Computed values

The band of the antisymmetric Si-C stretch of CH3 bonded to Si (mixed with the rock of CH3 bonded to Si; 2 modes per cell) at the reacting site after the step N-H* + SiMe3(NMe2) → N-SiMe3* + HNMe2 on AlN(10-10) with NH2 and H coadsorbed one per site on all first-layer Al and N atoms respectively (lateral cell size 0.9 nm²) was studied in r2SCAN+rVV10 (remark: the product may have lower forms), where its intensity-weighted centroid of the harmonic frequencies equals 679 cm⁻¹.
Within r2SCAN+rVV10, the band of the O-H stretch of hydrogen-bonded OH bonded to Si and Zr (one mode per cell) at the reacting site after the step O-SiMe3* + ZrCl4 → O-ZrCl3* + SiMe3Cl (earlier: SiMe3(NMe2) binds at O-H and loses NMe2 as HNMe2) on (101)-oriented alpha-cristobalite SiO2 with 4.9 Q3 Si-OH surface sites per nm² (lateral cell size 1.6 nm²) (remark: such values missed their lab check in r2SCAN+rVV10; the product may have lower forms) is found to have an ω_harm of 3566 cm⁻¹ and a harmonic freq. (deuterated, H → D) of 2597 cm⁻¹.
Within rev-vdW-DF2, the band of the Si-O stretch of O bonded to Mo and Si (mixed with the Mo-O stretch of O bonded to Mo and Si; bend of GeH bonded to three Si; one mode per cell) at the reacting site after the step O-H* + MoO2Cl2 → O-MoO2Cl* + HCl on Si0.5Ge0.5(100), with OH on each dimer's Si and H on its Ge, on alternate sides of the row (lateral cell size 1.2 nm²) (remark: one random arrangement of the alloy; the product may have lower forms) is found to have an ω_harm of 490 cm⁻¹.
Within rev-vdW-DF2, the band of the bend of SiH bonded to three Si (4 modes per cell) beside the reacting site before the step B2H6(g) → BH3* + BH3(g) (at two neighbouring top atoms (bare Si and bare Si)) on otherwise hydrogen-covered silicon (111) face (lateral cell size 1.2 nm²) is found to have an intensity-weighted centroid of the harmonic frequencies of 602 cm⁻¹.
The band of the antisymmetric B-F stretch of F bonded to B (one mode per cell) at the reacting site before the step F* + BF2* → BF3 (earlier: BF3 dissociates at its bond to F) on clean Rh(111) surface (lateral cell size 1.0 nm²) was studied in PBEsol (remark: such values missed their lab check in r2SCAN+rVV10), where its ω_harm equals 1164 cm⁻¹.
Within PBEsol, the band of the wag of CH2 bonded to two C (2 modes per cell) at the reacting site after the step Ru(EtCp)2 → C14H17Ru* + H* (Ru(EtCp)2 dissociates at a C-H bond of an ethyl's CH3) on Ir(111), with a quarter layer of O in fcc hollows (2×2) (lateral cell size 1.0 nm²) (remark: such values missed their lab check in r2SCAN+rVV10; the product may have lower forms) is found to have an intensity-weighted centroid of the harmonic frequencies of 1265 cm⁻¹.
The band of the rock of CH3 bonded to Si (mixed with the rock of CH3 bonded to Mo and Si; the lower in wavenumber of 2 such; one mode per cell) at the reacting site after the step SiMe3(NMe2) → SiMe3* + NMe2* on clean Mo(110) surface (lateral cell size 1.1 nm²) was studied in rev-vdW-DF2 (remark: such values missed their lab check in r2SCAN+rVV10; the product may have lower forms), where its ω_harm equals 711 cm⁻¹.
Within RPBE at r2SCAN's lattice, the gallium-boron pair (Ga(Si)–B(Si)) in 4H-SiC [P6_3mc, #186] (4H polytype, charge -1, C1 symmetry, local vibrational mode: the highest of 3, in a phonon gap) (remark: its lab check passed, but had no case like this) is found to have a harmonic frequency calculated in the 96-atom host supercell with one k-point of 693 cm⁻¹.
Within r2SCAN+rVV10, a loss peak (mostly the bend of OH bonded to Al and In) in the infrared difference spectrum (after less before, reacting groups only, field normal to the surface, 20 cm-1 line width) of the step O-AlCl2* + H2O → O-AlCl(OH)* + HCl (earlier: AlCl3 monomer binds at O-H and loses Cl as HCl) on amorphous InGaZnO4 with a surface OH density of 6.9 nm⁻² (lateral cell size 1.2 nm²) (remark: such values missed their lab check in r2SCAN+rVV10; one small patch, and a learned potential made the glass; noisy force constants; the product may have lower forms) is found to have an ω_harm of 1212 cm⁻¹.
The band of the symmetric N-H stretch of weakly hydrogen-bonded NH2 bonded to Hf and Si (2 modes per cell) at the reacting site after the step N-H* + N-Hf(NH2)3* → (N)2Hf(NH2)2* + NH3 (earlier: HfCl4 binds at N-H and loses Cl as HCl, then NH3 replaces the grafted group's Cl with NH2, releasing HCl (three times)) on β-Si3N4(0001) surface terminated with 6.0 NH2 and 6.0 NH per nm² (lateral cell size 1.5 nm²) was studied in PBEsol (remark: such values missed their lab check in r2SCAN+rVV10; the product may have lower forms), where its intensity-weighted centroid of the harmonic frequencies equals 3293 cm⁻¹.
Within PBEsol at r2SCAN's lattice, the hydrogen-hafnium pair (H(i)–Hf(Y)) in cubic Y2O3 [Ia-3, #206] (charge -1, C1 symmetry, local vibrational mode: the 2nd highest of 3) is found to have a harmonic vibrational wavenumber of 1063 cm⁻¹.
Within r2SCAN, C on Al's site next to La on Al's site in alpha-Al2O3 [R-3c] (charge +2, C1 symmetry, local vibrational mode: the 3rd highest of 3, mostly of atoms other than the defect's C) (remark: its lab check passed, but had no case like this) is found to have a harmonic vibrational wavenumber of 1061 cm⁻¹.